| formula | space group | case | theory | remark | result |
|---|---|---|---|---|---|
| monoclinic GeSiZr | Pm, No. 6 | - | DFT (r2SCAN) | - | isotropic aggregate VS 3.853 km s⁻¹; Debye temperature ΘD from the average sound velocity 488.1 K |
| hexagonal La₅Pb₃Sb | P6₃/mcm, No. 193 | Sn substituting for Pb, doped with 16.7% tin | hybrid DFT (HSE06) | - | DOS near EF (about ±0.4 eV) 0.494 states/eV per atom |
| Pd2ZnIn | P4/mmm | neutral In-on-Pd antisite, 32-atom cell | DFT (PBEsol) | - | DOS near EF (about ±0.4 eV) 0.355 states/eV per atom |
| Ca2RhF8 | C2/m | (001) surface, 4.2 Å film | HSE12s | doubtful: this k-mesh is coarse for a metal | EA 7.25 eV |
| trigonal As₆Cu₆Hf₂Zr | P3̄1m, No. 162 | - | PET-OMAD-S (machine-learned potential) | - | average volume per atom 16.6 A^3/atom |
| hexagonal AsCuSr(112̄0) surface | P6₃/mmc, No. 194 | 4.2 Å slab | r²SCAN+SOC | - | ionization energy 3.54 eV |
| cubic pyrochlore calcium pyroniobate | - | Rh substituting for Nb, 1 in every 8 substituted | DFT (PBEsol) | - | total spin moment ms of the cell 2 Bohr magnetons; max. atomic spin moment ms 0.752 Bohr magnetons |
| Pd2AgSb | Fm-3m | (110) surface, 4.6 Å film | hybrid DFT (HSE06) | doubtful: it includes the strain energy of another functional's geometry | surface energy σ 0.72 J m⁻² |
| hexagonal GaSe (gallium selenide) | P6̄m2, No. 187 | Pb substituting for Se (site 2 of 2), 1 in every 16 substituted | hybrid DFT (HSE06) | doubtful: it includes the strain energy of another functional's geometry | substitutional energy 3.28 eV |
| trigonal N₆Nb₄TaZr | P3m1, No. 156 | - | DFT (PBEsol) | - | DOS near EF (about ±0.4 eV) 0.247 states/eV per atom |
| orthorhombic N₄NbTiW₂ | Pmm2, No. 25 | neutral vacancy on the W sublattice (site 1 of 2), simulation box of 32 atoms | DFT (PBEsol) | - | DOS near EF (about ±0.4 eV) 0.316 states/eV per atom |
| orthorhombic GeLa₂Zn₃ | Pmm2, No. 25 | Ag substituting for Zn (next to 2 Ge and 1 Zn), 1 in every 12 substituted | r²SCAN+D3(BJ)-ATM+SOC | doubtful: it includes the strain energy of another functional's geometry | substitutional energy 0.29 eV |
| monoclinic ordered Cd₀.₅Hg₀.₅Te | P2₁/c, No. 14 | - | DFT (LDA) | - | electron effective mass 0.21 mₑ |
| trigonal Hg₂Se₃Zn(112̄0) surface | P3m1, No. 156 | 6.3 Å slab | hybrid DFT (HSE06) | - | ionization energy 5.97 eV |
| orthorhombic AlSn₃Sr₂Zn₄ | C222, No. 21 | - | hybrid DFT (HSE06) | - | DOS near EF (about ±0.4 eV) 0.197 states/eV per atom |
| petedunnite (CaO₆Si₂Zn) | C2/c, No. 15 | B substituting for Si, 1 in every 8 substituted | DD-r²SCANH | doubtful | calculated widest band gap in the vicinity of the Fermi level 4.799 eV |
| tetragonal AgAlCd₂O₄ | I4̄2m, No. 121 | - | r²SCAN+rVV10 | - | average volume per atom 14.1 A^3/atom |
| rhombohedral Pb₄Se₄SnTe | R3̄m, No. 166 | - | DFT (r2SCAN) | doubtful | electron effective mass 0.15 mₑ |
| monoclinic Ba₃LaO₄ | C2/m, No. 12 | - | DFT (LDA) | - | DOS near EF (about ±0.2 eV) 0.230 states/eV per atom |
| tetragonal AlBa₂In₄Mg₃ | P4̄m2, No. 115 | - | DFT (LDA) | - | DOS near EF (about ±0.4 eV) 0.447 states/eV per atom |
| hexagonal AsB₂Nb₄Sn(112̄0) surface | P6̄m2, No. 187 | 5.0 Å slab | hybrid DFT (HSE06) | - | workfunction 3.99 eV |
| orthorhombic AlGaSe₃ | Cmc2₁, No. 36 | two-dimensional crystal, 1-layer | DFT (LDA) | - | calculated smallest direct gap 2.037 eV |
| trigonal S₄Se₆Sn₄Zr | P3m1, No. 156 | neutral Zr-on-Sn antisite defect (site 3 of 4), 45-atom cell, chemical potentials of the pure elements | r²SCAN+D3(BJ) | - | defect formation energy -2.73 eV |
| NiAu4Cu3 | Pmmm | neutral Cu vacancy (next to 8 Au, 2 Cu and 2 Ni), 32-atom cell, from the pure elements | SevenNet-0 (machine-learned potential) | - | defect formation energy 0.47 eV |